crystal; symmetry; system; method; hole effective mass mh* harmonically averaged over directions [m_0]; energy difference ΔE with respect to the unstrained lattice [meV/atom]; uniaxial stress (tension positive) [GPa]
TiSi₂O₆; #5; +1% [010] uniaxial strain; LAK; 2.812; 0.067; 0.539